Simulation summary

gaseous ScCl2(OEt), name: dichloro(ethoxo)scandium by ωB97M-V//ωB97X-D3(BJ) -> weight of Sc-centered 3d orbitals in the relaxed anion's excess-electron orbital 56 %, weight of Sc-centered 4s orbitals in the relaxed anion's excess-electron orbital 30 %, fraction of the excess-electron orbital not spanned by the occupied free-atom shells at the anion equilibrium geometry 15 %, r.m.s. radius of the attached electron's orbital in the geometry-optimised anion 1.7 angstrom